DFT results

1. PdNi₂Zn [P4/mmm]: rMS-RPBEl formation energy from the elements -0.2 eV/atom
2. Pb2Si2CGe3 [Cm]: DFT (LDA) (remark: doubtful: it includes the strain energy of another functional's geometry) formation energy from the elements 0.4 eV/atom
3. HfInSe [P4/nmm]: vdW-DF3-opt2 formation energy from the elements -0.6 eV/atom
4. Al4N2AsSb [Pmm2]: DFT-HSE06 formation energy from the elements -0.5 eV/atom
5. Mg₂BeCdS₄ [R3m]: DFT-r2SCAN formation energy from the elements -1.3 eV/atom
6. ordered Cs₀.₂₅Rb₀.₂₅K₀.₅I [P2/m]: DFT-HSE06 formation energy from the elements -1.7 eV/atom
7. CsLiCdTeSe [C222₁]: DFT-HSE06 formation energy from the elements -1.1 eV/atom
8. PtCuGa₄ [P4/mmm]: rev-vdW-DF2 (remark: doubtful: it includes the strain energy of another functional's geometry) formation energy from the elements -0.3 eV/atom
9. BeZn₃Te₄ [R3m]: r2SCAN+rVV10 formation energy from the elements -0.5 eV/atom
10. ordered Sc₂Se₂.₅S₀.₅ [Pm]: DFT (LDA) (remark: doubtful: it includes the strain energy of another functional's geometry) formation energy from the elements -1.7 eV/atom
11. Fr₂AgBiCl₆ [Fm3̄m]: DFT-r2SCAN formation energy from the elements -1.6 eV/atom
12. AlZnSn [P6₃mc]: MS1 (remark: doubtful: it includes the strain energy of another functional's geometry) formation energy from the elements 0.1 eV/atom
13. Cs3Bi3SeS5 [Cm]: DFT-PBEsol formation energy from the elements -0.8 eV/atom
14. Rh₃P₃I₅F [P31m]: PET-MAD-S 1.6+D3(BJ) (machine-learned potential) formation energy from the elements -0.6 eV/atom
15. Co₂TaSi₂ [I4/mmm]: OFR2 formation energy from the elements -0.5 eV/atom
16. Cu₂CdGeTeSSe₂ [Cm]: LAK (remark: doubtful: it includes the strain energy of another functional's geometry) formation energy from the elements -0.4 eV/atom